Calculations on RbCdGeAs2 (P-1) (-3.6% uniaxial strain along [100], other dimensions held) with PBE (remark: doubtful) yield a mh* (harmonic average over directions) of 0.784 m₀.
With PBE, we obtain for GePb₂O₆ (C222) (remark: doubtful) a mh* (harmonic average over directions) of 6.219 m₀.
With PBE, we obtain for Pb3SnTi2O9 (Pmm2) (remark: doubtful) a mh* (harmonic average over directions) of 0.658 m₀.
Calculations on Sr2CaZr3O9 (Cmmm) with LDA yield a mh* (harmonic average over directions) of 1.237 m₀.